Calculated properties

| compound | symmetry | theory | electronic permittivity |
|---|---|---|---|
| LiVIrGa | F-43m, cubic | r2SCAN meta-GGA | 30.73 |